a-Ta2O5 (4.7 OH/nm²), tricarbonyl(2,3-dimethylbutadiene)ruthenium adsorbed, 1.27 nm² cell by transition-state theory on rev-vdW-DF2//r²SCAN+rVV10 (remark: not checked against measurements; one patch of a glass that a learned potential made; the slab has a lower form) => Arrhenius activation energy of molecular desorption (250 °C) 0.85 eV, log10 of the rate constant of molecular desorption in s⁻¹ (150 °C) 8.1, log10 of the rate constant of molecular desorption in s⁻¹ (250 °C) 10.0, log10 of the rate constant of molecular desorption in s⁻¹ (350 °C) 11.3, log10 of the rate constant of molecular desorption in s⁻¹ (450 °C) 12.3
perovskite-type SrTiO3/BaZrO3 superlattice with (110) interfaces, 3 and 1 cation planes in turn, stress-free by LDA (remark: not checked against measurements) => energy relative to 0.75 perovskite SrTiO3 + 0.25 perovskite BaZrO3 130.9 meV per formula unit